Computed values

amorphous SiO2 with 4.1 OH per nm², band of the Si-O stretch of OH bonded to Si (mixed with the bend of OH bonded to Si; motion of the slab's own bonds; the highest in wavenumber of 3 such; one mode per cell) at the reacting site after the step O-SiHCl2* + H2O → O-SiHCl(OH)* + HCl (earlier: SiHCl3 binds at O-H and loses Cl as HCl), 1.5 nm² cell by GGA-PBEsol (remark: one small patch, and a learned potential made the glass; the product may have lower forms) → average interatomic distance in the bonds that stretch 1.618 Å
bare β-Si3N4(0001), band of the antisymmetric C-H stretch of CH2 bonded to C and N (one mode per cell) at the reacting site after the step Hf(NEtMe)4 → Hf(NEtMe)3* + NEtMe*, 1.5 nm² cell by rev-vdW-DF2 (remark: the product may have lower forms) → average interatomic distance in the bonds that stretch 1.115 Å